formula  case  theory  remark  transition level above valence band of Si0.75Ge0.25 (0/-1) [eV]  transition level below conduction band of Si0.75Ge0.25 (0/-1) [eV]  transition level above valence band of Si (0/-1) [eV]  transition level below conduction band of Si (0/-1) [eV]
In on Si's site near the interface of pseudomorphic Si0.75Ge0.25 on Si(001)  2.0 Å from interface 1 into the Si, bonded to 4 Si atoms  HSE  one site in one model; one charge is only metastable; this method missed its lab check  -0.08  0.99  0.18  0.95